## orthorhombic calcium hafnate (Pnma, No. 62)
r2SCAN+rVV10 with HSE06's edges results
r2SCAN+rVV10 Schottky barrier (E_CBM − EF) against Al(001) using HSE06 band edges: 1.96 eV
ΦBp at the interface with Al(001) (r2SCAN+rVV10 with HSE06 band edges): 4.21 eV